crystal, system, method, remark, Si-O distance at the transition state (a bond that the reaction forms) [Å], C-H distance at the transition state (a bond that the reaction forms) [Å], oxygen–hydrogen separation in the transition state for the bond that breaks [angstrom], silicon–carbon separation in the transition state for the bond that breaks [angstrom]
"4H-SiC(0001), with one H on each top Si atom", "etch step (*C)Si(OH)3 + H2O(g) → *CH + Si(OH)4(g) (H2O breaking the last Si-C back bond; once the site has reacted with 2 H2O), 0.98 nm² cell", r²SCAN+rVV10, on the hexagonally stacked one of this polytype's two terraces, 2.01, 3.07, 0.98, 2.59